First-principles data

| Crystal | Space group | Case | Method | Remark | Magnetic moment per atom [μB/atom] | measured |
|---|---|---|---|---|---|---|
| FeNi2Te3 | No. 167 | - | r2SCAN+rVV10 | - | 0.4 | - |
| CoPt4 | No. 87 | - | r2SCAN | - | 0.7 | - |
| K2AuCoO4 | No. 6 | - | r2SCANh | - | 0.0 | - |
| WVTiC3 | No. 174 | - | r2SCAN+SOC | - | 0.4 | - |
| Hf2CrMn3 | R-3m | +1.5% uniaxial strain along [1-100] | r2SCAN | doubtful | 0.6 | - |
| TaFeRu2 | P4/mmm | - | PBEsol | - | 0.4 | - |
| GdCoGe3 | No. 42 | - | r2SCAN | - | 1.4 | - |
| VRu2Si | No. 225 | under 10 GPa pressure | LDA | not the ground state | 0.1 | - |
| PrPt5 | No. 65 | - | PBEsol | - | 0.3 | - |
| HfNiZn2 | No. 216 | keeping the HfPdZn2 lattice | PBEsol | - | 0.0 | - |
| MnZn3Te4 | P-42m | +0.8% biaxial strain in the (110) plane | vdW-DF2 | - | 0.0 | - |
| Ti2Co | I4/mmm | at 2 GPa | r2SCAN | - | 0.2 | - |
| La6IrO12 | No. 148 | - | HSE06 | - | 0.2 | - |
| VCu3 | No. 221 | keeping the VIr3 lattice | rSCAN | - | 0.9 | - |
| AlB2-type MnB2 | P6/mmm | +1.12% shear strain between [0001] and [11-20] | HSE06 | - | 0.0 | unstrained MnB2 (P6/mmm): saturation moment per atom 0.19 μB (per Mn atom, corrected for Mn3B4 impurity) |
| MnSeF | P3m1 | - | LDA | - | 1.3 | - |